Simulation summary

[RPBE] diffusion of the interstitial H along the Σ5 (210)[001] symmetric tilt grain boundary in fluorite NiSi2 (remark: not checked against measurements): activation energy for migration along [001] = 0.96 eV, activation energy for migration along [1-20] = 1.05 eV, lowest activation energy for migration along the boundary minus that in the bulk = 0.78 eV, migration barrier in the easiest direction minus the bulk's, plus the segregation energy = -0.44 eV
[RPBE] diffusion of the Co vacancy along the coincidence interface of B20 CoSi(001) with Ti(0001), domain matching at 6:15 surface unit cells, 0° twist, Ti carrying strains of 3.4% and -0.5% (remark: the same calculation in r2SCAN missed its lab check; an idealized interface; metastable, as the host can rebuild around the defect; not relaxed in its magnetic state; the interface was relaxed in a higher electronic state): activation energy for migration along [100] = 2.37 eV, activation energy for migration along [010] = 2.62 eV